When a (11-20)-oriented Bi1 Li2 Nb1 O6 surface in R-3, No. 148 (10.4-Å-thick slab) is calculated with HSE06@PBE, the calculated band gap is 2.35 eV. When Ge6 Pb1 Si4 Sn1 in Cm, No. 8 is calculated with GFN1-xTB (tight binding), the shear modulus (Hill average) is 32.17 GPa, the Young's modulus (Hill average) is 83.80 GPa and the highest zone-centre vibration of the computed cell is 339.6 cm⁻¹. We ran PBEsol on H6 Na2 Pt1 in Fm-3m, No. 225 and found that its formation energy is -0.40 eV per atom. When a (11-20)-oriented hexagonal hafnium diboride surface (7.8-Å-thick slab) is calculated with PBEsol, the work function is 4.32 eV. In experiments on HfB2 (P6/mmm), the work function is 3.5 eV (thermionic emission). When a (110)-oriented fluorite-type nickel disilicide surface (9.6-Å-thick slab) is calculated with PBE, the mean distance to the nearest neighbour is 2.323 Å, the distance between the film's outermost nuclei is 7.779 Å and the shortest distance between two atoms is 2.282 Å. We ran PBEsol on a neutral Ni vacancy in Zr3Ni3Sb4 in I-43d (40-atom cell, from the pure elements) and found that its formation energy is 1.30 eV. When the neutral S vacancy (next to 1 Mg and 3 Zn) in Mg2 S3 Se1 Zn2 in P3m1, No. 156 (32-site supercell, all Δμ = 0 relative to the elemental phases) is calculated with PBEsol, the formation energy is 3.86 eV. We ran LDA on a Bi substitutional on Pb in Ge4 Pb1 Si3 in Amm2, No. 38 (1 out of 4) and found that its calculated gap between filled and empty levels is 0.000 eV. When the (001) surface of rutile SnO2 in P42/mnm (4.8 Å film) is calculated with PBE0@PBE, the electron affinity is 5.27 eV. When SnO2 (rutile, P42/mnm) is measured, the electron affinity is 4.5 eV (approximate, from conduction band minimum versus vacuum). When a (010)-oriented C3 Nb1 Ta2 surface in Immm, No. 71 (8.9-Å-thick slab) is calculated with LDA (remark: doubtful), the density of states within about 0.2 eV of the Fermi level is 0.301 states/eV per atom. When the (001) surface of FeNi2 in P2/m (6.0 Å film) is calculated with EAM (force field), the surface energy is 1.72 J/m². We ran PBEsol on a Ga substitutional on Ge in Al3 Ge1 Pd4 in R3, No. 146 (1 out of 4) and found that its substitution energy is -0.79 eV. We ran PBE on a (110)-oriented inverse Heusler Mn<sub>2</sub>RuSi surface (4.1-Å-thick slab) and found that its net magnetic moment is 2.07 μB per atom. We ran optB88-vdW on the neutral Se vacancy (site 3 of 3) in Mo2 S1 Se3 in P-1, No. 2 (24-site supercell, all Δμ = 0 relative to the elemental phases) (remark: doubtful: it includes the strain energy of another functional's geometry) and found that its formation energy is 2.89 eV. When the neutral La vacancy in La1 Rb1 S2 in R-3m, No. 166 (28-site supercell, all Δμ = 0 relative to the elemental phases) is calculated with SevenNet-0 (machine-learned potential), the formation energy is 7.81 eV. We ran r2SCAN on W2CSi in P-6m2 (remark: without LO-TO splitting) and found that its highest zone-center phonon frequency is 612 cm⁻¹.